Simulation summary

formula  symmetry  system  method  result
Cr1 O6 W1  P4/n, no. 85  -  rev-vdW-DF2  lattice parameter a 4.947 Å; unit cell dimension c 8.413 Å; ρ_calc 5.352 g/cm³; average nearest-neighbor distance 1.729 Å; mean interlayer d-spacing 8.413 Å
Al2 Ga1 P3  P3m1, no. 156  (11-20) slab, 5.8 Å thin film  revPBE  CBM depth below vacuum 4.96 eV
Ge1 Na2 O4 Zn1  C2/m, no. 12  In_Zn defect, substitution level 1/4  DFT-PBE  lattice parameter a 11.02 Å; lattice parameter b 3.082 Å; unit cell dimension c 5.405 Å; average distance from the impurity site to the 6 nearest atoms 2.197 Å; change in cell volume per atom 4.528 %
hafnium(IV) oxide (HfO2)  Pca2_1, no. 29  (100) slab, 10.4 Å thin film  HSE06@PBE  valence band maximum below the vacuum level 8.40 eV
caesium chloride (CsCl)  -  slab cut parallel to the (001) plane, approx. thickness 14 Å, Rb instead of the outermost Cs  optB88-vdW  CBM depth below vacuum 1.62 eV
defect chalcopyrite zinc gallium sulfide  I-4, no. 82  N_S defect, substitution level 1/20  DFT-PBEsol  total spin moment per cell 1 μB; max. atomic spin moment ms 0.486 μB
Er1 Se1 Te1 Tl1  R3m, no. 160  -  MACE-MPA-0 (machine-learned potential)  ΔHf -1.23 eV per atom
Co6 Ni1 Pt1 Si8  R3, no. 146  -  DFT-PBE  density of states within about 0.4 eV of the Fermi energy 0.362 states/eV per atom; mixing enthalpy with respect to R3 Co3PtSi4 and R3 Co3NiSi4 1.251 meV/atom